Calculated properties

Ba$_3$Sc$_2$MoO$_9$ (space group P-3m1, trigonal), holes
functional: r²SCAN+SOC
S (300 K, doping 1e+18 cm⁻³): 702 μV K⁻¹
S (300 K, doping 1e+19 cm⁻³): 505 μV K⁻¹
S (300 K, doping 1e+20 cm⁻³): 318 μV K⁻¹
S (300 K, doping 1e+21 cm⁻³): 161 μV K⁻¹

La$_2$SnO$_2$S$_3$ (space group Pnma, orthorhombic), holes
functional: HSE06+SOC
S (300 K, doping 1e+18 cm⁻³): 478 μV K⁻¹
S (300 K, doping 1e+19 cm⁻³): 286 μV K⁻¹
S (300 K, doping 1e+20 cm⁻³): 134 μV K⁻¹
S (300 K, doping 1e+21 cm⁻³): 75 μV K⁻¹

OSSb2Se (space group C2/m), free carriers (electrons)
functional: r²SCAN+SOC
S (300 K, doping 1e+18 cm⁻³): -465 μV K⁻¹
S (300 K, doping 1e+19 cm⁻³): -275 μV K⁻¹
S (300 K, doping 1e+20 cm⁻³): -122 μV K⁻¹
S (300 K, doping 1e+21 cm⁻³): -18 μV K⁻¹

AgAlSiO$_4$ (space group I-4, tetragonal), electrons
functional: HSE06+SOC
S (300 K, doping 1e+18 cm⁻³): -395 μV K⁻¹
S (300 K, doping 1e+19 cm⁻³): -205 μV K⁻¹
S (300 K, doping 1e+20 cm⁻³): -64 μV K⁻¹